First-principles data

Q: What does ωB97M(2) with measured sublimation enthalpies and rev-vdW-DF2's formation energy of the solid give for the reaction 5 TiCpCl3(g) + 3 SiCl4(g) + 16 H2(g) → Ti5Si3(s) + 5 CpH(g) + 27 HCl(g) (remark: the same calculation in ωB97M-V missed its lab check)?
A: The reaction enthalpy at 298 K is 25.06 eV.